Formula	Symmetry	System	Theory	Remark	Result
Mn2Ni9Sb	P4/mmm	Si substituting for Sb, 1 in 4	GGA-PBEsol	-	unit cell dimension a 3.558 Å; lattice parameter c 10.58 Å; average nearest-neighbor distance at the 12-coordinate dopant site 2.482 Å; relative variation of the volume per atom -1.563 %
Zr4NbN5	R-3m, rhombohedral	Va(Zr) (q = 0) defect (site 1 of 2), 30-atom supercell, elemental reference states	GGA-PBEsol	-	formation energy 3.25 eV
CrCoP	Pnma, orthorhombic	Te(P) defect, 1 in every 8 substituted	r2SCAN-L	doubtful: it includes the strain energy of another functional's geometry	substitution energy 2.98 eV
PdCu3	I4/mmm	(100) surface, 3.7 Å film	GGA-PBEsol	-	surface energy 1.86 J/m^2
stannite Cu2HgGeTe4	I-42m	Zn substituting for Hg, 1 in 4	GGA-PBEsol	-	calculated E_gap (HOMO-LUMO) 0.000 eV
Al2W5	R-3m, rhombohedral	-	r²SCAN	-	N(E) within ~0.4 eV of E_F 0.670 states/eV per atom
BaMnN3	Cmcm, orthorhombic	-	GGA-PBEsol	-	N(E) within ~0.2 eV of E_F 0.454 states/eV per atom
Ta2NbW5	I4/mmm, tetragonal	-	PET-MAD-S 1.6 (machine-learned potential)	-	shear modulus (VRH average) 83.75 GPa; Hill-averaged Young's modulus 219.2 GPa; second-order elastic constant C11 303.8 GPa; second-order elastic constant C12 129.4 GPa; second-order elastic constant C13 140.8 GPa; second-order elastic constant C33 291.0 GPa
RhNiP	P4/nmm, tetragonal	-	HSE	-	N(E) within ~0.4 eV of E_F 0.091 states/eV per atom
rhombohedral B<sub>6</sub>C	No. 166	substitutional zinc on the boron site (next to 1 C), 1/48 substitution	DFT-LDA	doubtful: it includes the strain energy of another functional's geometry	substitution energy 3.61 eV
Ni2MoGe3	Pmc21	Bi substituting for Ge (next to 4 Mo and 2 Ni), 1 in 12	HSE	-	N(E) within ~0.4 eV of E_F 0.227 states/eV per atom
Rh2Si	Pnma	(100) surface, 8.0 Å film	HSE	-	calculated band gap 0.00 eV